When MnP-type PtSi (under biaxial strain of +1% in the (001) plane) is calculated with DFT-PBE, the density of electronic states g(E) within roughly 0.2 eV on either side of the Fermi level is 0.241 states/eV per atom, the E(ε) − E(0) is 2.384 meV atom⁻¹ and the average in-plane stress (σ_xx + σ_yy)/2 (tensile > 0) is 2.496 GPa.

When Ga3NAs2 (P3m1) is calculated with SCAN, the density of electronic states g(E) within roughly 0.2 eV on either side of the Fermi level is 0.092 states/eV per atom.

When TaNbN2 (P3m1) is calculated with rev-vdW-DF2, the density of electronic states g(E) within roughly 0.2 eV on either side of the Fermi level is 0.249 states/eV per atom and the Fermi velocity averaged over the Fermi surface is 3.270 10⁵ m/s.

We ran DFT-PBE on BaSrAl7Ge (P4mm) and found that its density of electronic states g(E) within roughly 0.2 eV on either side of the Fermi level is 0.343 states/eV per atom.